DFT results

1. unsupported (011) nanosheet comprising 8 cationic layers of orthorhombic Pca21-HfO₂, polar axis: c, adsorbed NH₃: 3 per face, cell area: 37 Å²: r2SCAN+rVV10 (remark: not checked against measurements; includes the effect of the field from its faces' net charge) excess stress per face along the cell's 5.22 Å edge (positive if tensile) -2.16 N/m, excess stress per face perpendicular to the cell's 5.22 Å edge (positive if tensile) -1.20 N/m, magnitude of the shear excess stress per face along the cell's 5.22 Å edge 0.12 N/m